Computed values

* Ru(0001) (bare) versus the hydroxylated monoclinic ZrO$_2$($\bar{1}$11) surface (4.5 bridging OH groups per nm²), initial uptake of bis(ethylcyclopentadienyl)ruthenium after the inhibitor acetylacetone (enol) (100 Pa; a layer with a one-molecule gap in each cell wherever it stays), precursor partial pressure 10 Pa: transition-state theory on rev-vdW-DF2//r2SCAN+rVV10 (no better than guessing on published processes) (remark: this method missed its lab check on sticking probabilities; first steps on ideal surfaces, not a film's selectivity; this approach missed its lab check on selectivity; uptake on Ru(0001) may be too high; uptake on ZrO2 may be too low) log10[uptake rate on Ru(0001) / uptake rate on ZrO$_2$] at 150 °C 21.3, log10[uptake rate on Ru(0001) / uptake rate on ZrO$_2$] at 250 °C 17.3, log10[uptake rate on Ru(0001) / uptake rate on ZrO$_2$] at 350 °C 14.5